Computed values

HSE06 on r2SCAN geometries gives an O atom (bonded to 1 In and 2 Ga at 1.83 to 2.18 Å) in low-density non-crystalline InGaZnO₄ (mass density 4.75 g/cm³) (defect-free quenched configuration #8) (remark: such values missed their lab check; a learned potential made the glass) a ¹⁷O quadrupole coupling C_Q (eQV_zz/h) of 5.96 MHz.
LAK on r2SCAN geometries gives an O atom (bonded to 2 In and 2 Zn; to 3 In and 1 Zn without the defect; 2.64 Å from the defect) at an O vacancy holding one H (charge +1; as H on metal; the missing O was bonded to 3 In and 1 Zn; nearest metals Zn at 1.7 Å, In at 2.2 Å, In at 2.5 Å, In at 2.6 Å and In at 3.4 Å) in amorphous indium gallium zinc oxide with an atomic ratio of In:Ga:Zn = 3:1:2 (remark: such values missed their lab check; a learned potential made the glass; includes a lasting rearrangement of the glass) a ¹⁷O quadrupole coupling C_Q (eQV_zz/h) of 2.92 MHz.
HSE06 on r2SCAN geometries gives an O atom (bonded to 1 In and 3 Zn; 2.15 Å from the defect) at an O vacancy (charge +2; the missing O was bonded to 1 In and 3 Zn; nearest metals In at 2.1 Å, Zn at 2.3 Å, Zn at 2.7 Å, Zn at 3.1 Å and Zn at 3.2 Å) in In-Zn-O in the amorphous phase (In:Zn at. ratio 1:3) (remark: such values missed their lab check; a learned potential made the glass) a ¹⁷O quadrupole coupling C_Q (eQV_zz/h) of 3.54 MHz.
r2SCAN meta-GGA gives an O atom (bonded to 1 Ga and 3 Zn at 1.82 to 2.33 Å) in Ga-Zn-O in the amorphous phase (Ga:Zn at. ratio 1:1) (defect-free quenched configuration #2) (remark: such values missed their lab check; a learned potential made the glass; the sign means little, as η is near 1) a ¹⁷O quadrupole coupling C_Q (eQV_zz/h) of 3.42 MHz and a quadrupolar asymmetry parameter ηQ of 0.97.
LAK on r2SCAN geometries predicts that an O atom (bonded to 3 In; 3.77 Å from the defect) at interstitial H (charge -1; as a hydroxyl; nearest metals In at 2.4 Å, In at 2.5 Å, In at 2.5 Å, In at 2.6 Å and In at 3.1 Å) in amorphous In-Ga-Zn oxide (In:Ga:Zn = 10:1:1) (remark: such values missed their lab check; a learned potential made the glass; it may ionize in a larger cell; metals trap two of the electrons, and in HSE06 such forms are almost never as stable as charge +1; includes a lasting rearrangement of the glass) has a ¹⁷O quadrupole coupling C_Q (eQV_zz/h) of 3.70 MHz.
LAK on r2SCAN geometries gives an O atom (bonded to 2 In and 2 Zn; 3.04 Å from the defect) at an O vacancy holding one H (charge +1; as H on metal; the missing O was bonded to 3 In and 1 Zn; nearest metals In at 2.1 Å, In at 2.3 Å, Zn at 2.4 Å, In at 2.7 Å and Zn at 3.1 Å) in amorphous indium gallium zinc oxide with an atomic ratio of In:Ga:Zn = 4:2:3 (remark: such values missed their lab check; a learned potential made the glass) a ¹⁷O quadrupole coupling C_Q (eQV_zz/h) of 2.29 MHz.
HSE06 on r2SCAN geometries predicts that an O atom (bonded to 1 Ga and 2 Zn; 3.88 Å from the defect) at interstitial H (charge -1; as a hydroxyl; nearest metals Zn at 2.6 Å, Zn at 2.6 Å, Zn at 2.6 Å, Zn at 2.7 Å and Zn at 2.7 Å) in Ga-Zn-O in the amorphous phase (Ga:Zn at. ratio 2:1) (remark: such values missed their lab check; a learned potential made the glass; metals trap two of the electrons, and in HSE06 such forms are almost never as stable as charge +1; includes a lasting rearrangement of the glass) has a ¹⁷O quadrupole coupling C_Q (eQV_zz/h) of 5.57 MHz.
r2SCAN with semicore states gives an O atom (bonded to 3 Ga at 1.84 to 1.94 Å) in amorphous indium gallium zinc oxide with an atomic ratio of In:Ga:Zn = 1:3:2 (defect-free quenched configuration #3) (remark: such values missed their lab check; a learned potential made the glass) a ¹⁷O quadrupole coupling C_Q (eQV_zz/h) of 4.39 MHz.
r2SCAN with semicore states gives an O atom (bonded to 4 In at 2.08 to 2.46 Å) in amorphous indium gallium zinc oxide with an atomic ratio of In:Ga:Zn = 2:1:2 (defect-free quenched configuration #1) (remark: such values missed their lab check; a learned potential made the glass) a ¹⁷O quadrupole coupling C_Q (eQV_zz/h) of -3.30 MHz.
r2SCAN meta-GGA gives an O atom (bonded to 1 In, 1 Ga and 1 Zn; to 2 In, 1 Ga and 1 Zn without the defect; 3.28 Å from the defect) at interstitial H (charge +1; as a hydroxyl; nearest metals Zn at 2.6 Å, In at 2.8 Å, Zn at 2.8 Å, In at 2.9 Å and Ga at 3.0 Å) in amorphous indium gallium zinc oxide with an atomic ratio of In:Ga:Zn = 5:1:3 (remark: such values missed their lab check; a learned potential made the glass; includes a lasting rearrangement of the glass) a ¹⁷O quadrupole coupling C_Q (eQV_zz/h) of 4.56 MHz and a quadrupolar asymmetry parameter ηQ of 0.40.
r2SCAN meta-GGA predicts that an O atom (bonded to 2 In, 1 Ga and 1 Zn; 2.85 Å from the defect) at an O vacancy holding two H (charge +2; as one H on metal and a hydroxyl; the missing O was bonded to 1 In and 3 Zn; nearest metals Zn at 1.7 Å, Zn at 2.2 Å, Zn at 2.2 Å, In at 2.5 Å and Zn at 3.0 Å) in amorphous indium gallium zinc oxide with an atomic ratio of In:Ga:Zn = 2:1:3 (remark: such values missed their lab check; a learned potential made the glass) has a ¹⁷O quadrupole coupling C_Q (eQV_zz/h) of 1.38 MHz and a quadrupolar asymmetry parameter ηQ of 0.86.
LAK on r2SCAN geometries gives an O atom (neighbours Ga at 1.89 Å (which has 5 O), Ga at 2.05 Å (5 O), Ga at 2.07 Å (4 O), Ga at 2.16 Å (5 O); 3.45 Å from the defect) at an O vacancy (charge +2; the missing O was bonded to 3 Ga; nearest metals Ga at 2.4 Å, Ga at 2.5 Å, Ga at 2.6 Å, Ga at 3.5 Å and Ga at 3.5 Å) in Ga₂O₃ in the amorphous phase (remark: such values missed their lab check; a learned potential made the glass; includes a lasting rearrangement of the glass) a ¹⁷O quadrupole coupling C_Q (eQV_zz/h) of 3.54 MHz and a quadrupolar asymmetry parameter ηQ of 0.89.
r2SCAN meta-GGA predicts that an O atom (bonded to 2 In and 2 Ga; 3.39 Å from the defect) at interstitial H (charge +1; as a hydroxyl; nearest metals Ga at 2.4 Å, In at 2.5 Å, Ga at 2.5 Å, In at 2.5 Å and In at 2.6 Å) in In-Ga-O in the amorphous phase (In:Ga at. ratio 3:1) (remark: such values missed their lab check; a learned potential made the glass; the structure isn't a minimum in HSE06) has a ¹⁷O quadrupole coupling C_Q (eQV_zz/h) of 3.08 MHz and a quadrupolar asymmetry parameter ηQ of 0.53.
LAK on r2SCAN geometries gives an O atom (bonded to 2 In and 2 Ga; 3.09 Å from the defect) at an O vacancy holding one H (charge -1; as H on metal; the missing O was bonded to 2 In and 1 Ga; nearest metals Ga at 1.5 Å, In at 2.0 Å, In at 2.4 Å, Ga at 3.0 Å and Ga at 3.4 Å) in amorphous In-Ga oxide (In:Ga = 1:2) (remark: such values missed their lab check; a learned potential made the glass; metals trap two of the electrons, and in HSE06 such forms are almost never as stable as charge +1) a ¹⁷O quadrupole coupling C_Q (eQV_zz/h) of -2.10 MHz.
HSE06 on r2SCAN geometries gives an O atom (bonded to 1 In, 1 Ga and 1 Zn; 2.72 Å from the defect) at interstitial H (charge -1; as H on metal; nearest metals Zn at 1.7 Å, In at 2.0 Å, In at 2.6 Å, Zn at 3.0 Å and Ga at 3.1 Å) in amorphous In-Ga-Zn oxide (In:Ga:Zn = 1:2:1) (remark: such values missed their lab check; a learned potential made the glass; usually not the lowest form at this charge) a ¹⁷O quadrupole coupling C_Q (eQV_zz/h) of 5.56 MHz.
r2SCAN with semicore states gives an O atom (bonded to 1 In and 3 Zn at 1.89 to 2.20 Å) in In-Zn-O in the amorphous phase (In:Zn at. ratio 1:2) (defect-free quenched configuration #2) (remark: such values missed their lab check; a learned potential made the glass) a ¹⁷O quadrupole coupling C_Q (eQV_zz/h) of -2.22 MHz.
LAK on r2SCAN geometries gives an O atom (bonded to 2 In and 2 Ga; to 1 In and 2 Ga without the defect; 2.74 Å from the defect) at an O vacancy (charge 0; the missing O was bonded to 1 In and 2 Ga; nearest metals Ga at 1.6 Å, Ga at 1.7 Å, In at 2.0 Å, Ga at 3.0 Å and Ga at 3.3 Å) in amorphous In-Ga-Zn oxide (In:Ga:Zn = 1:4:1) (remark: such values missed their lab check; a learned potential made the glass) a ¹⁷O quadrupole coupling C_Q (eQV_zz/h) of -3.03 MHz.
r2SCAN meta-GGA gives an O atom (bonded to 2 In and 1 Zn; 3.47 Å from the defect) at an O vacancy holding one H (charge -1; as H on metal; the missing O was bonded to 2 In and 1 Zn; nearest metals In at 1.9 Å, Zn at 2.1 Å, In at 2.2 Å, In at 3.2 Å and Zn at 3.6 Å) in In-Zn-O in the amorphous phase (In:Zn at. ratio 1:1) (remark: such values missed their lab check; a learned potential made the glass; the structure isn't a minimum in HSE06; it may ionize in a larger cell; metals trap two of the electrons, and in HSE06 such forms are almost never as stable as charge +1) a ¹⁷O quadrupole coupling C_Q (eQV_zz/h) of -4.56 MHz and a quadrupolar asymmetry parameter ηQ of 0.52.